First-principles data

r2SCAN meta-GGA run on CaPd3N [Pm-3m], (110) surface finished: surface energy = 1.21 J/m2
r2SCAN meta-GGA run on LuNi3B2 [Cmmm], (131) surface, non-spin-polarized finished: surface energy = 2.24 J/m2
r2SCAN meta-GGA run on CsCl-type TiFe, (210) surface, non-spin-polarized finished: surface energy = 3.22 J/m2
r2SCAN meta-GGA run on BiAs3O9 [Cc], (110) surface finished: surface energy = 0.65 J/m2